When Ca3GaO in Pm-3m is calculated with r²SCAN, the volume per atom is 21.7 Å^3/atom. We ran r²SCAN on Fr3Cs3H2Cl4 in C2/m (remark: doubtful) and found that its harmonic mean of the directional hole effective masses is 8.745 m_0. When La2Ga2TeSe3 in Pm is calculated with r²SCAN (remark: without LO-TO splitting), the ω_max(Γ) is 213 cm⁻¹. We ran HISS on MgCd2Hg2Te5 in I-4m2 and found that its volume per atom is 34.4 Å^3/atom. When LuMn2Si2 in I4/mmm is calculated with HSE06, the calculated E_gap is 0.00 eV. When SrAg2P4 in I4/mmm is calculated with PET-MAD-S 1.6 (machine-learned potential), the C44 is 15.19 GPa, the VRH Poisson's ratio is 0.341, the vL (polycrystal) is 4.412 km s⁻¹, the transverse acoustic velocity vT in polycrystalline form is 2.169 km s⁻¹ and the ΘD (elastic) is 258.7 K. We ran r²SCAN on Hf2GaC in R3m and found that its lattice parameter a is 3.266 angstrom, its c lattice constant is 21.12 angstrom, its density is 11.20 g/cc and its avg. NN distance rNN is 2.428 angstrom. When TiRh5 in Cmmm (under uniaxial strain of +2% in the [001] direction) is calculated with LDA, the volume per atom is 13.5 Å^3/atom. We ran PBEsol on Zn6Se5O in Pm and found that its frequency of the lowest Γ-point optical mode (negative values denote imaginary frequencies) is -53.46 cm⁻¹. When TaRh in P4/mmm is calculated with BEEF-vdW, the density of electronic states g(E) within roughly 0.2 eV on either side of the Fermi level is 0.794 states/eV per atom, the Fermi-surface average of vF is 5.909 10⁵ m/s, the shear modulus (VRH average) is 84.87 GPa, the isotropic Young's modulus in the Voigt–Reuss–Hill (VRH) scheme is 227.0 GPa, the C11 is 383.6 GPa and the C12 is 134.2 GPa. We ran OFR2 on Cs4Zn2SnSi in Amm2 and found that its formation enthalpy is -0.15 eV per atom. We ran LDA (VWN) on wurtzite zinc monoselenide in P6_3mc and found that its calculated E_gap is 1.08 eV. In the lab, it shows a band gap of 2.8 eV (wurtzite, 300 K, direct). We ran r²SCAN on MnFe5 in F-43m (at a pressure of 5 GPa) and found that its density of electronic states g(E) within roughly 0.2 eV on either side of the Fermi level is 0.393 states/eV per atom, its spin polarisation near the Fermi level is 52.23 % and its largest atomic spin magnetic moment is 3.570 μ_B. We ran r²SCAN on CaHfP in P4/nmm and found that its density of electronic states g(E) within roughly 0.2 eV on either side of the Fermi level is 0.281 states/eV per atom, its Drude plasma energy ħω_p averaged over directions is 3.166 eV, its unscreened plasma energy in the basal plane is 3.813 eV, its ωp ∥ c is 0.993 eV, its mean ρ0 × λ over crystal directions is 27.67 10⁻¹⁶ Ω m² and its (ρλ)_ab is 19.07 10⁻¹⁶ Ω m². When Al2B2P3As in P3m1 (shear strain of +4.5% between the [0001] and [11-20] directions) is calculated with LDA, the density of electronic states g(E) within roughly 0.2 eV on either side of the Fermi level is 0.078 states/eV per atom, the ΔE vs. the undeformed cell is 4.347 meV per atom and the shear stress is 1.931 GPa. When La2Fe2Al2C in C2/m is calculated with PBEsol, the calculated E_gap is 0.00 eV.